| Crystal | Symmetry | Case | Theory | Calculated band gap [eV] |
|---|---|---|---|---|
| (101)-oriented Bi2O2Se surface | No. 139 | slab thickness = 11.1 Å | DFT (PBEsol) | 1.31 |